crystal, symmetry, system, method, remark, result
YNiGe2, Cmcm, "DFT-r2SCAN optimised structure, a0 < c0 < b0", PBEsol + Boltzmann transport with a constant mean free path, not checked against measurements, "transverse orbital magnetoresistance Δρ/ρ at Bλ = 100 T nm (averaged over three axes) 2.4 %; transverse orbital magnetoresistance Δρ/ρ at Bλ = 1000 T nm (averaged over three axes) 50 %; orbital contribution to the longitudinal magnetoresistance at Bλ = 100 T nm, averaged over x, y and z 0.93 %; orbital contribution to the longitudinal magnetoresistance at Bλ = 1000 T nm, averaged over x, y and z 17 %"
interstitial molecular H2 in amorphous In-Ga-Zn-O with In:Ga:Zn of 1:4:1, -, averaged over sites lining the voids, HISS, a learned potential made the glass; not checked against measurements, lowest single-hop migration barrier of H2 in charge state 0 1.14 eV; lowest single-step barrier for H2 → M–H + OH (q = 0) 0.92 eV
gaseous ZrCp(OH)3, -, name: (cyclopentadienyl)trihydroxozirconium, ωB97M-V//ωB97X-D3(BJ), not checked against measurements; the ion is at best metastable, electron affinity E(optimized neutral) − E(optimized anion) -0.48 eV; VDE of the anion 0.81 eV
gas-phase ion-pair dissociation e⁻ + SnCl3(NC4H8) → SnCl2(NC4H8)⁺ + Cl⁻ + e⁻, -, ligand: pyrrolidino, B2GP-PLYP-D3(BJ)//ωB97X-D3(BJ), not checked against measurements, minimum energy thermochemically required for the reaction at 0 K 7.52 eV
yttrium- and gadolinium-doped Pca2_1 Hf0.5Zr0.5O2 with the two dopants on 3.12% and 3.12% of the cation sites respectively and 1.56% of the O sites vacant for charge compensation, -, "stress-free, single Hf15Zr15YGdO63 special quasirandom structure, lowest-barrier path found without constraints for polarization reversal in 32 formula units", r²SCAN+rVV10, 4f levels left out, cell volume per cation at the saddle point 33.90 Å³; calculated bandgap energy (at the transition state) 4.17 eV
reaction Co(CO)3(NO)(g) + Si2H6(g) → CoSi2(s) + 3 CO(g) + 3 H2(g) + NO(g), -, -, r²SCAN+rVV10//rev-vdW-DF2, "this method missed its lab check, putting depositions too far uphill", electronic contribution to the reaction energy 1.87 eV; Gibbs free energy change at 200 °C for gaseous reactants and products each at 1 bar -1.30 eV; Gibbs free energy change at 300 °C for gaseous reactants and products each at 1 bar -1.90 eV; Gibbs free energy change at 400 °C for gaseous reactants and products each at 1 bar -2.49 eV
hydroxylated m-ZrO2(-111) with 4.5 × 10¹⁴ bridging OH/cm², -, "reaction [C4H8O]H* + Hf(NMe2)4 → [C4H8O]Hf(NMe2)3* + HNMe2 (Hf(NMe2)4 = tetrakis(dimethylamido)hafnium) at a full inhibitor layer of butanal (bound by butanal + H* → C4H9O*; 3.0 per nm²), less one molecule per cell,, 1.33 nm² surface unit cell, gas-phase pressure of 10 Pa", transition-state theory on ωB97M-V//r²SCAN+rVV10, not checked against measurements; an unconfirmed saddle; with estimated vibrations, "lg(k/s⁻¹) for the reaction starting from the adsorbed state, 250 °C -2.0"
bimolecular gas-phase exchange IrF6 + SiCl4 → IrClF5 + SiCl3F, -, -, ωB97X-D3(BJ), -, "transition-state entropy at 298 K and 1 bar (relative to the separated reactants, quartet path, step 1 of 2) -133.6 J/(mol K); zero-point contribution to the transition-state enthalpy (relative to the separated reactants, quartet path, step 1 of 2) -2.1 kJ/mol"